Computed values

With PBEsol, we obtain for NiPtAg2Cu4 (space group No. 123) ((001)-plane biaxial strain: -1.2%) a strain along the (001) plane normal of 1.916 %. With PBEsol, we obtain for MoAs (space group I41md) (+1% biaxial strain in the (001) plane) a strain along the (001) plane normal of -1.119 %. Calculations on Hf5Zr2C7 (space group No. 139) ((001)-plane biaxial strain: -1%) with PBEsol yield a strain along the (001) plane normal of 0.396 %. With r²SCAN, we obtain for Rh3PtNi2Al6 (space group No. 99) ((001)-plane biaxial strain: -0.75%) a strain along the (001) plane normal of 1.235 %. With r²SCAN, we obtain for Ga2Al2PAs3 (space group P-4m2) (-0.5% biaxial strain in the (001) plane) a strain along the (001) plane normal of 0.442 %. With PBEsol, we obtain for Sr2NbTiO6 (space group No. 123) ((001)-plane biaxial strain: -1%) a strain along the (001) plane normal of 0.546 %. With PBEsol, we obtain for Cd5SSe4 (space group R3m) (+3% biaxial strain in the (001) plane) a strain along the (001) plane normal of -2.645 %. Calculations on BaPbHf2O6 (space group No. 123) ((001)-plane biaxial strain: -3%) with LDA yield a strain along the (001) plane normal of 1.641 %. Calculations on Mn3FeNi12 (space group No. 123) ((001)-plane biaxial strain: +3%) with LDA yield a strain along the (001) plane normal of -3.636 %. Calculations on RuNiAl2 (space group No. 123) ((001)-plane biaxial strain: +1%) with PBEsol yield a strain along the (001) plane normal of -0.726 %. Calculations on NiCu2Zn (space group No. 123) ((001)-plane biaxial strain: -1%) with PBEsol yield a strain along the (001) plane normal of 1.171 %. With PBE, we obtain for AuCuSn8 (space group No. 21) ((001)-plane biaxial strain: -1%) (remark: doubtful) a strain along the (001) plane normal of 0.860 %. Calculations on La2YAl3O9 (space group No. 123) ((001)-plane biaxial strain: +0.75%) with r²SCAN yield a strain along the (001) plane normal of -0.529 %. Calculations on V5B2Si (space group No. 140) ((001)-plane biaxial strain: -1%) with r²SCAN yield a strain along the (001) plane normal of 0.565 %. Calculations on ZrTiN2 (space group No. 123) ((001)-plane biaxial strain: +2.4%) with PBE yield a strain along the (001) plane normal of -1.079 %. With PBE, we obtain for Na2Ti2Sb2O (space group No. 139) ((001)-plane biaxial strain: -1.2%) a strain along the (001) plane normal of 1.312 %. With LDA, we obtain for HfZrO4 (space group No. 115) ((001)-plane biaxial strain: +2.4%) a strain along the (001) plane normal of -0.948 %. With PBE, we obtain for BaPbAl4Te8 (space group No. 89) ((001)-plane biaxial strain: -1.5%) a strain along the (001) plane normal of 0.642 %. Calculations on Hf2Ta3Nb2C7 (space group I4mm) (-2% biaxial strain in the (001) plane) with PBEsol yield a strain along the (001) plane normal of 0.655 %. With PBE, we obtain for MgZnF4 (space group No. 113) ((001)-plane biaxial strain: +3%) a strain along the (001) plane normal of -2.086 %. With PBE, we obtain for MgZn3O4 (space group No. 121) ((001)-plane biaxial strain: -0.75%) a strain along the (001) plane normal of 1.079 %. With PBE, we obtain for RbCuAlN2 (space group P-4m2) (-1% biaxial strain in the (001) plane) (remark: doubtful) a strain along the (001) plane normal of 0.561 %. Calculations on FePtNi6 (space group No. 123) ((001)-plane biaxial strain: +1.5%) with PBEsol yield a strain along the (001) plane normal of -1.811 %. With PBE, we obtain for Nb2SiC (space group No. 123) ((001)-plane biaxial strain: +1%) a strain along the (001) plane normal of -0.348 %.